First-principles data

| Formula | Symmetry | Functional | Result |
|---|---|---|---|
| ziesite (Cu₂V₂O₇) | - | DFT (r2SCAN) | elastic tensor component C11 76.5 GPa; elastic tensor component C12 53.8 GPa; elastic tensor component C13 62.4 GPa; elastic tensor component C22 147 GPa; elastic tensor component C23 90.3 GPa; elastic tensor component C33 176 GPa |
| SrMg₂SnSi | I4mm | DFT (r2SCAN) | elastic tensor component C11 98.2 GPa; elastic tensor component C12 14.9 GPa; elastic tensor component C13 28.0 GPa; elastic tensor component C33 95.9 GPa; elastic tensor component C44 29.4 GPa; elastic tensor component C66 24.8 GPa |